First-principles data

At the DFT (PBEsol) level, SnZnBa in C2/m shows an average distance from the Sn site to its 4 nearest neighbors of 2.927 angstrom.
At the DFT (r2SCAN) level, SnCdLi2Se2Te2 in C2 shows an average distance from the Sn site to its 4 nearest neighbors of 2.660 angstrom.